Computed values

Formula  Space group  Functional  Remark  net spin moment [μ_B/atom]
Ca4NaB3N6  R-3m, #166  r2SCAN meta-GGA  -  0.00
CsCa3SiAs  P4/nmm  r2SCAN meta-GGA  -  0.00
BiPtBa  P-6m2, #187  r2SCAN meta-GGA  -  0.00
ZnBa2Sb2  Ibam, #72  r2SCAN+rVV10  -  0.00
TiSrBaO4  Pnma, #62  r2SCAN meta-GGA  -  0.00
Ca3MgCdO5  I4mm  r2SCAN meta-GGA  -  0.00
CsAg2I3  Cmcm  r2SCAN meta-GGA  -  0.00
GaGe2P  R3m, #160  HSE06 hybrid DFT  -  0.00
Zn2Mo3O8  P63mc  r2SCAN+rVV10  -  0.00
Zr2CeC2N  P4/nmm, #129  r2SCAN meta-GGA  the magnetic order is undecided  0.05
GaScS3  R3m, #160  r2SCAN+rVV10  -  0.00
PbMgGa2O8H4  Pm, #6  HSE06+D3  -  0.00
MnGe2O6  Pbcn  r2SCAN meta-GGA  -  0.00
HfV26C27  Fm-3m  DFT (PBEsol)  -  0.00
Ti47RuBeGe47  Pm  r2SCAN meta-GGA  -  0.00
MoV2HfO10  Pc, #7  r2SCAN+rVV10  -  0.00
Au2Cd2O7  Fd-3m, #227  r2SCANh  -  0.00
Sn2Ru8Fe2Ti5Si3  Cm, #8  r2SCAN+rVV10  -  0.00
Al3Ga2CoZr  Cmmm, #65  r2SCAN meta-GGA  -  0.00
TiMnO4  Cmmm, #65  r2SCAN meta-GGA  -  0.00
V2Ca4O9  P2_1/m, #11  r2SCAN+U  -  0.00
InNb3O8  P21/m  r2SCAN meta-GGA  -  0.00
BaPd5Si  P4/mmm  r2SCAN meta-GGA  -  0.00
NH4TlGe2Cl6  Pc, #7  r2SCAN+rVV10  -  0.00